First-principles data

According to rev-vdW-DF2, the reaction Ni(EtCp)2* → Ni(EtCp)* + (EtCp)* on Ni/Si-terminated NiSi(111) precovered with 2.6 H per nm² (slab area 1.54 × 10⁻¹⁴ cm² per cell) (remark: this method missed its lab check on clean surfaces' barriers; DFT didn't follow the whole path) has an activation barrier from the adsorbed reactant of 1.41 eV.

According to optB88-vdW//rev-vdW-DF2, the reaction Al(C2H5)3* → Al(C2H5)2* + C2H5* on Al-terminated γ-TiAl(110) precovered with 6.6 I per nm² (1.37 nm² cell) (remark: the same calculation in rev-vdW-DF2 missed its lab check on clean surfaces' barriers; the surface itself rearranges; may include a further rebuilding of the surface; only an estimate, as no saddle converged) has an activation barrier from the adsorbed reactant of 1.48 eV and an energy of the transition state relative to the gas-phase reactant of 0.55 eV.